{"formula": "Sn_4 cluster on Mo(110) with a 1/2 ML (2×1) O overlayer in threefold hollows", "case": "lowest-energy structure found, unreacted with the surface", "xc": "DFT-PBEsol", "remark": "the same calculation in r2SCAN+rVV10 missed its lab check; a larger cell may hold a lower, longer shape", "cluster binding energy per atom vs. separated adatoms on the surface (positive = bound) [eV]": -0.09, "energy to remove one atom from the cluster as an isolated adatom [eV]": -0.38, "ΔE of fission into supported clusters of size 2 and 2 [eV]": -0.46}